Calculated properties

Within r2SCAN-L, LiO$_{2}$Br (P4$_{2}$/ncm, No. 138) (+1.2% biaxial strain parallel to (001)) is found to have a calculated smallest direct gap of 1.850 eV.